Simulation summary

vdW-DF-cx predicts that InTa2Nb6S24 (space group C2/m) has a density of 5.00 g/cm³, an energy above competing phases of 78 meV/atom and a states at Fermi level of 0.30 per eV per atom.
r²SCAN gives Tl4BaS7 (space group Pmn21, #31) a density of 5.83 g/cm³, an energy above competing phases of 80 meV/atom and a cohesive energy of 3.16 eV/atom.
r²SCAN gives CaFe2O4-type BaGd2O4 a bulk modulus of 117 GPa.
r²SCAN gives the (101) surface of NaMgH3 (space group Pnma) a surface energy of 0.51 J/m2.
r²SCAN+rVV10 predicts that the (11-20) surface plane of Bi4CuRh4SnIr3Te3Se8 (space group R3, #146) (remark: may be polar) has a surface energy of 1.13 J/m2.
strained cells' levels (r²SCAN, without spin-orbit coupling) predicts that Ag2HgSiTe4 (space group Pmn21) has a holes' deformation potential of 2.9 eV.
Meep, on r²SCAN with the gap of HSE06 predicts that CdZn2TeIBr3 (space group C2221) has a wire-grid extinction ratio at 193 nm of 43.8 dB and a wire-grid transmittance at 193 nm of 27 %.
TASK predicts that chalcopyrite magnesium silicon nitride has a calculated excess of the least direct gap over the band gap in TASK of 0.23 eV.
ensemble Monte Carlo (on r²SCAN's valleys corrected by HSE06) predicts that MgInAlS4 (space group Imma) (bands: hse06, direction: fastest, kelvin: 300, field: 100, length: 50) has a maximum drift velocity of electrons of 1.52 10⁷ cm/s, a field at which electrons reach 90% of their maximum velocity of 140 kV/cm, a field at the electrons' peak velocity of 210 kV/cm, a fall of the electrons' velocity between the field of its maximum and twice that field of 24 %, a drift velocity of electrons at 100 kV/cm of 1.12 10⁷ cm/s and a mean energy of electrons at 100 kV/cm of 0.072 eV.
r²SCAN gives Ta4Be2C5 (space group P-3m1, #164) a root-mean-square Fermi velocity of 6.93 10⁵ m/s, a plasma frequency along a of 5.86 eV, a plasma frequency along b of 5.86 eV and a plasma frequency along c of 2.78 eV.
GGA-PBEsol predicts that SrAg4Au (space group P-6m2) has a formation energy of -0.26 eV/atom.
r²SCAN predicts that SrCa2 (space group Immm, #71) has a formation energy of 0.02 eV/atom.
r²SCAN predicts that Sc3ON (space group R-3, #148) (remark: the magnetic order is undecided) has a largest atomic moment of 0.19 μB, a magnetisation of 0.24 T, a size of the spin polarisation at Fermi level of 13 % and a lead of parallel spins over the best other order of 0.0 meV per magnetic atom.
r²SCAN predicts that zinc phosphide (space group I-42d, #122) has a magnetic moment of 0.00 μB/atom.
r²SCAN gives Sr2BiSnO6 (space group P21/c, #14) a root-mean-square Fermi velocity of 3.77 10⁵ m/s, a plasma frequency along a of 2.02 eV, a plasma frequency along b of 2.45 eV and a plasma frequency along c of 2.17 eV.
HSE06 predicts that PbAl2S4 (space group Cccm, #66) has a magnetic moment of 0.00 μB/atom.